DFT results

We ran DFT-PBEsol on a neutral Co vacancy in Y3CoNi2 (P4/mmm) (24-atom cell) and found that its N(E) within ~0.4 eV of EF is 0.697 states/eV per atom.

We ran v2-sregTM on the neutral W vacancy (next to 1 Ga and 9 Si) in W₂GaSi₃ (No. 99) (cell size N_atoms = 24) and found that its N(E) within ~0.4 eV of EF is 0.321 states/eV per atom.

When Au at the Pd position (12-fold site) in YPd₅Si (No. 123) (1 of 20 replaced) is calculated with AM05, the N(E) within ~0.4 eV of EF is 0.188 states/eV per atom.

When a neutral Pd antisite on the Au site in Sc₄RhPd₂Au (No. 166) (cell size N_atoms = 32) is calculated with hybrid DFT (HSE06), the N(E) within ~0.4 eV of EF is 0.484 states/eV per atom.

We ran DFT (r2SCAN) on the neutral Nb vacancy (site 4 of 5) in Nb₁₂Pd₃In (No. 47) (cell size N_atoms = 32) and found that its N(E) within ~0.4 eV of EF is 0.999 states/eV per atom.

We ran DFT (r2SCAN) on Si₂CGe (No. 8) and found that its N(E) within ~0.4 eV of EF is 0.086 states/eV per atom.

We ran DFT (r2SCAN) on Re at the Ni position in gamma′-Ni₃Al (1 of 24 replaced) and found that its N(E) within ~0.4 eV of EF is 0.664 states/eV per atom, its electron spin polarization in an energy window around EF is -29.65 %, its total spin magnetic moment of the cell is 7.547 μB and its maximum local spin moment is 0.640 μB.

We ran hybrid DFT (HSE06) on Sc at the Ti position in Ti₃Ir₂In₃ (No. 189) (1 of 9 replaced) and found that its N(E) within ~0.4 eV of EF is 0.267 states/eV per atom.

When a neutral Ni antisite on the Nb site in Nb₂NiSi₂ (No. 71) (cell size N_atoms = 35) is calculated with HSEsol, the N(E) within ~0.4 eV of EF is 0.278 states/eV per atom.

We ran DFT-PBEsol on Se at the N position (site 3 of 5) in Hf₃Nb₄C₂N₅ (No. 1) (1 of 10 replaced) and found that its N(E) within ~0.4 eV of EF is 0.346 states/eV per atom.

We ran DFT-PBEsol on EuHg (No. 221) and found that its N(E) within ~0.4 eV of EF is 2.997 states/eV per atom, its electron spin polarization in an energy window around EF is 80.60 % and its maximum local spin moment is 6.845 μB.

When neutral O in an interstitial position in In₅Bi (No. 155) (cell size N_atoms = 24) is calculated with DFT (LDA) (remark: doubtful: the cells may differ in a second way, such as a distortion that only some of them made, so their differences needn't come from the stated change), the N(E) within ~0.4 eV of EF is 0.460 states/eV per atom.

When Cu at the Au position in Au₃Ag₇Zn (No. 143) (1 of 9 replaced) is calculated with DFT-PBEsol (remark: doubtful), the N(E) within ~0.4 eV of EF is 0.250 states/eV per atom.

We ran DFT (r2SCAN) on Ca₉In₄N (No. 2) and found that its N(E) within ~0.4 eV of EF is 0.633 states/eV per atom.

When the neutral Ge vacancy (site 1 of 3) in Ca₂NbPt₃Ge₄ (No. 115) (cell size N_atoms = 30) is calculated with DFT-PBEsol, the N(E) within ~0.4 eV of EF is 0.475 states/eV per atom.

We ran DFT-PBEsol on Ge substituting for As (next to 3 Ir and 6 Zr) in ZrIrAs (P31m) (1 in 9) (remark: doubtful: the average over energy may be far from the value at the Fermi level itself, and can even change the other way) and found that its N(E) within ~0.4 eV of EF is 0.605 states/eV per atom.

We ran r2SCAN+SOC on ZnWF₆ (No. 148) and found that its N(E) within ~0.4 eV of EF is 0.743 states/eV per atom.

We ran r2SCAN+SOC on ZrCuGe (Pnma) and found that its N(E) within ~0.4 eV of EF is 0.411 states/eV per atom.

When VMo₃ (No. 225) is calculated with TM, the N(E) within ~0.4 eV of EF is 0.545 states/eV per atom.

When bcc Nb is calculated with DFT-PBEsol, the N(E) within ~0.4 eV of EF is 1.411 states/eV per atom.

When ZrRh2Cu (P4/mmm) is calculated with hybrid DFT (HSE06), the N(E) within ~0.4 eV of EF is 0.473 states/eV per atom.

When Al₄Zr₄TeSe₃ (No. 107) is calculated with SCAN+rVV10, the N(E) within ~0.4 eV of EF is 0.662 states/eV per atom.

When the neutral Ba vacancy in Ba₃Co₄Ge₄ (No. 217) (cell size N_atoms = 33) is calculated with DFT-PBEsol, the N(E) within ~0.4 eV of EF is 0.853 states/eV per atom.

We ran DFT-PBEsol on HfTa3V8 (P3m1) and found that its N(E) within ~0.4 eV of EF is 1.153 states/eV per atom.

When a neutral Zr vacancy in ZrNbCN (P3m1) (36-atom cell) is calculated with DFT-PBEsol, the N(E) within ~0.4 eV of EF is 0.320 states/eV per atom.

We ran HISS on Co₅Ni₃Si₄ (No. 6) and found that its N(E) within ~0.4 eV of EF is 0.345 states/eV per atom.

When a neutral Ga antisite on the Al site in ZrGaAl₂ (No. 139) (cell size N_atoms = 36) is calculated with DFT (r2SCAN), the N(E) within ~0.4 eV of EF is 0.303 states/eV per atom.

We ran DFT (r2SCAN) on ordered Co₃Si₀.₅Ge₁.₅ (No. 8) and found that its N(E) within ~0.4 eV of EF is 0.469 states/eV per atom and its ΔE_mix vs. P3̄m1 Co₃Si₂ and P3̄m1 Co₃Ge₂ is 8.529 meV per atom.

When W₂Ir₅Pt (No. 38) is calculated with r2SCAN+SOC, the N(E) within ~0.4 eV of EF is 0.653 states/eV per atom.

We ran hybrid DFT (HSE06) on the neutral Sc vacancy in Sc₄RuIr₃ (No. 139) (cell size N_atoms = 32) and found that its N(E) within ~0.4 eV of EF is 0.344 states/eV per atom.

We ran DFT-PBEsol on Zn substituting for Al (site 1 of 3) in Mg5Al9 (R-3m) (1 in 36) and found that its N(E) within ~0.4 eV of EF is 0.416 states/eV per atom.

We ran DFT (r2SCAN) on ZrNi₂Si₂ (No. 139) and found that its N(E) within ~0.4 eV of EF is 0.575 states/eV per atom.